First-principles data

Ni3PdAg (C2/c)
functional: PET-OMat-S (machine-learned potential)
volume: 13.1 Å³ per atom